Computed values

With PBEsol, we obtain for Al5Pt2Co2Rh (P4/mmm) a density of states within about 0.2 eV of the Fermi level of 0.429 states/eV per atom, a spin polarisation near the Fermi level of 21.61 %, a shear modulus (Hill average) of 66.48 GPa, a Young's modulus (Hill average) of 179.4 GPa, an elastic constant C12 of 171.9 GPa and an elastic constant C13 of 179.1 GPa.
Calculations on WTl2Br6 (Fm-3m) ((111)-plane biaxial strain: -3%, cell clamped out of plane) with r2SCAN yield a density of states within about 0.2 eV of the Fermi level of 1.031 states/eV per atom, an energy relative to the unstrained cell of 9.182 meV/atom and a mean in-plane stress, positive in tension of -1.844 GPa.
With AM05, we obtain for W4Nb2TaHf (C2/m) a density of states within about 0.2 eV of the Fermi level of 0.955 states/eV per atom.
With PBEsol+SOC, we obtain for ordered NiS0.5Se0.5 (P-4m2) (using the Pt2SSe cell parameters) a density of states within about 0.2 eV of the Fermi level of 0.971 states/eV per atom and a largest orbital moment on one atom, in size of 0.021 μB.
Calculations on ErNaO2 (I4_1/amd) with PBEsol yield a density of states within about 0.2 eV of the Fermi level of 1.649 states/eV per atom, a spin polarisation near the Fermi level of -100 % and a largest spin moment on one atom of 2.821 μB.
With PBEsol, we obtain for Rh2TaMg (P4/mmm) a density of states within about 0.2 eV of the Fermi level of 0.803 states/eV per atom, a mean Fermi velocity of 3.484 10⁵ m/s, a shear modulus (Hill average) of 39.83 GPa, a Young's modulus (Hill average) of 108.5 GPa, an elastic constant C11 of 158.2 GPa and an elastic constant C12 of 104.5 GPa.
Calculations on Fe2Co2Pd3 (R3m) (+0.8% biaxial strain in the (0001) plane) with PBEsol yield a density of states within about 0.2 eV of the Fermi level of 1.089 states/eV per atom, a spin polarisation near the Fermi level of -65.53 %, a largest spin moment on one atom of 2.850 μB, an energy relative to the unstrained cell of 1.037 meV/atom and a mean in-plane stress, positive in tension of 1.719 GPa.
Calculations on VCo (Pm-3m) (uniaxial strain ∥ [110]: +1%) with OFR2 yield a density of states within about 0.2 eV of the Fermi level of 0.717 states/eV per atom, a mean Fermi velocity of 2.806 10⁵ m/s, a spin polarisation near the Fermi level of 71.69 %, a largest spin moment on one atom of 1.306 μB, an energy relative to the unstrained cell of 0.817 meV/atom and a uniaxial stress, positive in tension of 2.525 GPa.